formula; space group; system; observed; functional; remark; result
β′-ZnAu; -; +2% equibiaxial strain in (001); -; PBE; -; "density 13.39 g/cm³; mean distance to the nearest neighbour 2.766 Å; shortest distance from Zn to its first shell of neighbours 2.766 Å; longest distance from Zn to its first shell of neighbours 2.766 Å; strain normal to the (001) plane -3.612 %"
VTiO4; Imm2, no. 44; -; -; HSE06; -; largest spin moment on one atom 0.814 μB
Hf2Ta; P3m1; -; -; LDA; -; volume 19.3 Å³ per atom
Al2NiLi; Fm-3m, no. 225; -; -; r2SCAN; -; volume 12.5 Å³ per atom
B4 MgO; -; -; MgO (Fm-3m): band gap 7.8 eV (direct); GW (G0W0 from PBE); -; computed band gap 5.55 eV
K2PbSnBr6; P4/mmm; at 0.5 GPa; -; LAK; -; computed smallest direct gap 1.387 eV
Al2Ga3InP6; Cm, no. 8; -; -; PBEsol; -; volume 21.0 Å³ per atom
ordered W0.75Mo0.25Se0.75Te1.25; Pm, no. 6; -; -; r2SCAN; doubtful: it includes the strain energy of another functional's geometry; energy of formation -0.31 eV per atom
GeCSi10; Cm; +1.12% shear strain between [010] and [001]; -; PET-MAD-S 1.6 (machine-learned potential); without LO-TO splitting; top optical phonon 670 cm⁻¹
WTa3Hf2C6; Cm, no. 8; -; -; MACE-MPA-0 (machine-learned potential); -; bulk modulus 347 GPa
In2GaAs3; P3m1; -; -; PBEsol; -; bulk modulus 59 GPa
Hg3LiO2; R-3m, no. 166; -; -; LDA; -; "density of states within about 0.2 eV of the Fermi level 0.205 states/eV per atom; elastic constant C11 123.6 GPa; elastic constant C12 131.6 GPa; elastic constant C13 50.40 GPa; elastic constant C33 88.27 GPa; elastic constant C44 5.42 GPa"